Calculated properties

monoclinic Al3Cu2Ru5 [P2/m], under an applied pressure of 15 GPa by PBEsol => atomic volume 12 A^3/atom
cubic Co5Mn3 [Im-3m] by MEAM (force field) => atomic volume 11 A^3/atom
monoclinic In4Ag2LiNaS8 [C2] by CHGNet 0.3.0+D3(BJ) (machine-learned potential) => atomic volume 24 A^3/atom
Au2CuSn3 [Cm], -1% biaxial strain in the (010) plane by r2SCAN => atomic volume 21 A^3/atom